Simulation summary

| Compound | Symmetry | Theory | Frohlich mass (hole) [m_e] | Frohlich mass (electron) [m_e] |
|---|---|---|---|---|
| rocksalt barium oxide | Fm-3m, No. 225 | r2SCAN | 1.4 | 0.54 |
| Y3InO6 | R-3 | r2SCAN | 5.3 | 0.47 |
| Na3LaNd2Te6 | C2/m, No. 12 | r2SCAN | 0.64 | 0.50 |
| boron disulfide | P21/c, No. 14 | r2SCAN | 3.5 | 1.1 |